N at the asymmetric 52.2° grain boundary (3 -4 0)/(2 -11 10) (Σ75) in fcc Cu, most stable arrangement found, 4.17 solute atoms per nm² by r²SCAN (remark: not checked against measurements; the solute changed the boundary's structure) -> segregation energy from its most stable site in bulk Cu, mean per solute atom (negative if bound) -0.80 eV